DFT results

crystal  space group  case  theory  remark  isotropic component of the aluminum-27 hyperfine interaction [MHz]  axial hyperfine coupling constant b of ²⁷Al with A∥ = a + 2b [MHz]
wurtzite AlN  P63mc  vacancy of N next to interstitial H, charge +1, spin 1/2, about C1 symmetry, nucleus: Al with 3 N at 1.85 to 1.89 Å, with the most spin  r2SCAN on HSE06 geometries  this charge is never the stable one; the isotropic part lacks core polarization  258  22.6
sapphire (Al2O3)  -  point defect P_Al, charge +1, spin 1/2, about C3 symmetry, nucleus: Al with 6 O at 1.84 to 1.96 Å, 3.17 Å from the atom with the most spin, mean of 3 alike  PBEsol on HSE06 geometries  this charge is never the stable one; the isotropic part lacks core polarization  5.46  0.62